Computed values

| Formula | Space group | System | Functional | Remark | Result | experimental value |
|---|---|---|---|---|---|---|
| rocksalt magnesium monoxide | - | interstitial Zn (Zn_i) | r2SCAN with HSE06 band edges | a lower state may be missing; the host's gap may be too narrow | (2+/+) thermodynamic transition level above the valence band edge 4.99 eV; (2+/+) thermodynamic transition level below the conduction band edge 1.55 eV; (+/0) thermodynamic transition level above the valence band edge 5.35 eV; (+/0) thermodynamic transition level below the conduction band edge 1.19 eV | - |
| substitutional Co on the N site (Co_N) in freestanding monolayer h-BN | - | - | r2SCAN+rVV10 | such values missed their lab check | (+/0) thermodynamic transition level above the valence band edge 0.50 eV; Fermi-level position of the +1/0 charge-state transition, with the vacuum level as zero -5.54 eV; (0/-) thermodynamic transition level above the valence band edge 4.26 eV; Fermi-level position of the 0/-1 charge-state transition, with the vacuum level as zero -1.79 eV | - |
| 2H-tungsten(IV) sulfide | - | Bi substituting for W (Bi_W) | G0W0@r2SCAN + r2SCAN+rVV10 relaxation energies | not converged with the cell's size; spin-orbit coupling matters here, and is left out; a lower state may be missing; not checked against measurements | (0/-) thermodynamic transition level above the valence band edge 0.39 eV | - |
| wurtzite BeO | P63mc | P on Be's site | DD-RSH-CAM | the host's gap may be too wide | (3+/+) thermodynamic transition level above the valence band edge 6.08 eV; (3+/+) thermodynamic transition level below the conduction band edge 5.60 eV; (-/2-) thermodynamic transition level above the valence band edge 8.01 eV; (-/2-) thermodynamic transition level below the conduction band edge 3.66 eV; (2-/3-) thermodynamic transition level above the valence band edge 8.38 eV; (2-/3-) thermodynamic transition level below the conduction band edge 3.29 eV | - |
| β-gallium sesquioxide | - | Mg–H defect pair (Mg_Ga–H_i), in its lowest form at each charge | DD-r2SCAN | not checked against measurements | (+/0) thermodynamic transition level above the valence band edge 1.26 eV; pressure dependence of the (+1/0) level above EV, d(ET − EV)/dP -9 meV/GPa; pressure coefficient of EC − ε(+1/0) 54 meV/GPa | - |
| rutile GeO2 | P42/mnm | interstitial Li | r2SCAN with HSE06 band edges + a hydrogenic model with r2SCAN's band mass | a lower state may be missing; the host's gap may be too narrow | (+/0) thermodynamic transition level above the valence band edge 3.73 eV; (+/0) thermodynamic transition level below the conduction band edge 0.02 eV | - |
| O at an interstitial site in amorphous In-Zn oxide (In:Zn = 1:2 at. ratio) | - | at a site where it rests at charge 0 as a peroxide ion, with O bonded to Zn at 1.97 Å, In at 2.09 Å, and O bonded to Zn at 2.06 Å, Zn at 2.12 Å, Zn at 2.18 Å | r2SCAN | a learned potential made the glass; not checked against measurements, and a related check on crystals missed; one site in one model | (0/2-) thermodynamic transition level above the valence band edge 0.62 eV | - |
| c-elemental silicon | - | Ti substitutional (Ti_Si), net spin 0 μB at charge 0 and 1 μB at charge -1 | HSE06 | - | (0/-) thermodynamic transition level above the valence band edge 0.95 eV; (0/-) thermodynamic transition level below the conduction band edge 0.19 eV | Si (Fd-3m): defect level above the valence band = 0.26 eV (for Ti, acceptor), defect level below the conduction band = 0.09 eV (single crystal, for Ti, acceptor, -/0, DLTS) |